First-principles data

crystal	case	method	remark	result
a free-standing (001) film of 3 cation layers cut from polar orthorhombic (Pca21) Hf0.5Zr0.5O2	polar axis c, Hf and Zr in alternate planes, with 1 × (F⁻ added on the positive face and O replaced by F on the negative face) per 26 Å² cell	r²SCAN+rVV10	not checked against measurements	mean cation–F bond length for 2-coordinate F on the negatively polarized surface 2.16 Å; average partial charge (Bader) of F with cation coordination number 2 at the negative polar surface -0.76 e; mean cation–O bond length for 2-coordinate O on the negatively polarized surface 1.99 Å; average partial charge (Bader) of O with cation coordination number 2 at the negative polar surface -1.20 e; mean cation–O bond length for 3-coordinate O on the negatively polarized surface 2.16 Å; average partial charge (Bader) of O with cation coordination number 3 at the negative polar surface -1.34 e
slab model of the tetragonal ZrO2 (110) surface (P42/nmc, free-standing, 6 cation layers)	hkl in the 3.6 × 3.6 × 5.2 Å cell setting, O → 2 F substitution at a coverage of 1 per 26 Å² on each surface	r²SCAN+rVV10	not checked against measurements; it may have no barrier to the lower form; only metastable	average M–F_2c bond length at the lower-vacuum-level surface 2.15 Å; average Bader charge of F bonded to 2 cations at the surface with the lower vacuum level -0.76 e; average M–O_2c bond length at the lower-vacuum-level surface 1.97 Å; average Bader charge of O bonded to 2 cations at the surface with the lower vacuum level -1.18 e; average M–O_3c bond length at the lower-vacuum-level surface 2.18 Å; average Bader charge of O bonded to 3 cations at the surface with the lower vacuum level -1.37 e
freestanding HfO2 membrane with (101) faces and 8 cation layers, derived from the polar oIII polymorph (Pca2_1)	P ∥ c, F⁻(ads) on the P+ face and substitutional F_O on the P− face, 1 of each per 36 Å² cell	r²SCAN+rVV10	not checked against measurements	avg. F bond length (F CN = 2, positive polar face) 2.22 Å; mean Bader charge of 2-coordinate fluorine at the positively polarised face -0.77 e; avg. O bond length (O CN = 2, positive polar face) 2.02 Å; mean Bader charge of 2-coordinate oxygen at the positively polarised face -1.27 e; avg. O bond length (O CN = 3, positive polar face) 2.15 Å; mean Bader charge of 3-coordinate oxygen at the positively polarised face -1.31 e